DFT results

We ran r²SCAN on Fe<sub>4</sub>V<sub>3</sub>Ti (P4/mmm) and found that its V/N is 13 A^3/atom.
When KUCl5 (C2/c) is calculated with r2SCAN+U, the net magnetic moment μ is 0.0 μB per atom.
We ran r2SCAN+rVV10 on C<sub>15</sub>H<sub>17</sub>N<sub>3</sub>O<sub>4</sub>S (P2<sub>1</sub>) and found that its E above hull is 296 meV per atom, its cohesive energy (E<sub>coh</sub>) is 4.75 eV atom⁻¹ and its calculated density is 1.51 g/cm³.
When Al<sub>5</sub>Ag<sub>2</sub>Ca (Immm) is calculated with r²SCAN, the real part of the dielectric constant at a wavelength of 633 nm is -0.26 and the imaginary part of the relative permittivity at 633 nm is 33.
When Th<sub>2</sub>Ce<sub>3</sub>O<sub>9</sub> (Cm) is calculated with r2SCAN+U, the N(E<sub>F</sub>) is 0.73 per eV per atom.
We ran r2SCAN+rVV10 on InSr<sub>3</sub>N (C2/m) and found that its V/N is 33 A^3/atom.
We ran r²SCAN on In<sub>5</sub>NiLa<sub>3</sub> (P-62m) and found that its V/N is 27 A^3/atom.
When Rb2YIO6 (R-3m) is calculated with r²SCAN, the mean atoms-in-molecules (AIM) basin volume for Rb is 23.9 Å³, the mean atoms-in-molecules (AIM) basin volume for Y is 12.9 Å³, the mean atoms-in-molecules (AIM) basin volume for I is 8.4 Å³ and the mean atoms-in-molecules (AIM) basin volume for O is 15.4 Å³.
We ran r²SCAN on Al<sub>10</sub>Pd<sub>2</sub>Sr (Cmcm) and found that its nearest-neighbour bond length d(Pd–Al) is 2.61 angstrom, its shortest Al–Al distance is 2.62 angstrom and its nearest-neighbour bond length d(Sr–Al) is 3.26 angstrom.
We ran r²SCAN on CaScAl2 (P4/mmm) and found that its PDOS(E<sub>F</sub>) of calcium 3d orbitals per eV per atom of Ca is 0.37, its PDOS(E<sub>F</sub>) of scandium 3d orbitals per eV per atom of Sc is 0.75 and its PDOS(E<sub>F</sub>) of aluminum 3p orbitals per eV per atom of Al is 0.31.
When RhSbTe (Pca2<sub>1</sub>) is calculated with r²SCAN, the Pugh ratio (K/G) is 1.56, the longitudinal sound velocity is 4.89 km/s, the transverse sound velocity is 2.87 km/s, the average sound speed v<sub>avg</sub> is 3.19 km/s, the Debye temp. is 337 K and the minimum lattice thermal conductivity κ<sub>min</sub> is 0.75 W/m·K.
We ran r²SCAN on Cu<sub>4</sub>TeS<sub>3</sub> (Pmn2<sub>1</sub>) and found that its maximum ρλ over the transport axes is 20.2 ×10⁻¹⁶ Ω m².
We ran r²SCAN on GaAu<sub>4</sub>Ag<sub>3</sub> (Immm) and found that its ΔE<sub>f</sub> is 0.0 eV atom⁻¹.
We ran r2SCAN+rVV10 on Sr<sub>2</sub>Ba<sub>2</sub>Sb<sub>3</sub> (C2/m) and found that its C<sub>46</sub> is 1.0 GPa.
When Ir<sub>5</sub>Ni<sub>2</sub>La<sub>12</sub> (C2/m) is calculated with r²SCAN, the N(E<sub>F</sub>) is 0.79 per eV per atom.
We ran r²SCAN on RuCaGe<sub>2</sub> (P2<sub>1</sub>/m) and found that its ε<sub>2</sub>^inter(3 eV) is 11 and its ε<sub>2</sub>^inter(5 eV) is 7.6.